compound; case; theory; remark; harmonic frequency ω [1/cm]; ν_anh (Morse estimate) [1/cm]; harmonic freq. (deuterated, H → D) [1/cm]
(101)-oriented alpha-cristobalite SiO2 with 4.9 Q3 Si-OH surface sites per nm²; band of the O-H stretch of OH bonded to Si (one mode per cell) at the reacting site after the step O-SiMe3* + MoO2Cl2 → O-MoO2Cl* + SiMe3Cl (earlier: SiMe3(NMe2) binds at O-H and loses NMe2 as HNMe2), A_cell = 1.6 nm²; r2SCAN+rVV10; "such values missed their lab check in r2SCAN+rVV10; the product may have lower forms"; 3835; 3650; 2793